Computed values

crystal	case	theory	remark	result
a-SiO2 slab with 4.1 surface OH per nm²	HfCl4 adsorbed on a full inhibitor layer of benzotriazole (bound by benzotriazole + OH* → C6H4N3* + H2O; 2.1 per nm²), 1.45 nm² supercell	transition-state theory on optB88-vdW//r2SCAN+rVV10	not checked against measurements; one patch of a glass that a learned potential made; the slab has a lower form; with estimated vibrations	Arrhenius activation energy for molecular desorption (250 °C) 1.18 eV; base-10 logarithm of the rate constant for desorption of the intact molecule in s⁻¹ at 150 °C 3.2; base-10 logarithm of the rate constant for desorption of the intact molecule in s⁻¹ at 250 °C 5.9; base-10 logarithm of the rate constant for desorption of the intact molecule in s⁻¹ at 350 °C 7.7
bare W(110)	HfCl4 adsorbed on a full inhibitor layer of N,N-dimethylaniline (bound by PhNMe2 → C8H10N* + ½ H2; 2.0 per nm²), 1.48 nm² cell	transition-state theory on r2SCAN+rVV10	not checked against measurements; with estimated vibrations	Arrhenius activation energy for molecular desorption (250 °C) 1.10 eV; log10 of the attempt frequency for molecular desorption in s⁻¹ at 250 °C 18.3; base-10 logarithm of the rate constant for desorption of the intact molecule in s⁻¹ at 150 °C 5.2; base-10 logarithm of the rate constant for desorption of the intact molecule in s⁻¹ at 250 °C 7.7; base-10 logarithm of the rate constant for desorption of the intact molecule in s⁻¹ at 350 °C 9.4
amorphous Si3N4 with surface densities of 4.3 NH2 and 4.3 NH per nm²	SiCl4 adsorbed, 1.16 nm² supercell	transition-state theory on r2SCAN+rVV10	not checked against measurements; includes a surface proton's move; one patch of a glass that a learned potential made; the slab has a lower form	Arrhenius activation energy for molecular desorption (250 °C) 0.92 eV; log10 of the attempt frequency for molecular desorption in s⁻¹ at 250 °C 16.9; base-10 logarithm of the rate constant for desorption of the intact molecule in s⁻¹ at 150 °C 5.9; base-10 logarithm of the rate constant for desorption of the intact molecule in s⁻¹ at 250 °C 8.0; base-10 logarithm of the rate constant for desorption of the intact molecule in s⁻¹ at 350 °C 9.4; base-10 logarithm of the rate constant for desorption of the intact molecule in s⁻¹ at 450 °C 10.4